DFT results

Within HISS, C_i near the interface of nitrided SiO<sub>2</sub> with polar-face 4H-SiC (5.9 Å into the 4H-SiC from interface 1, the Si face, (0001), of 4H-SiC against nitrided SiO2, bonded to 1 C + 2 Si at charge +2, bonded to 1 C + 3 Si at charge -2) (remark: one site in one model; the same calculation in HSE06 missed its lab check) is found to have an effective correlation energy U (charge +1) of 0.72 eV.